V_O with added N near the a-SiO2/a-InGaZnO4 interface (in the amorphous SiO2, 5.6 Å away from interface 1) was studied in hybrid DFT (HSE06) (remark: one site in one model; not checked against measurements), where its nitrogen binding energy (positive when bound, relative to the free atom) for a charge-conserving reaction at q = +1 equals 2.50 eV and its nitrogen binding energy (positive when bound, relative to the free atom) for a charge-conserving reaction at q = 0 equals 5.02 eV.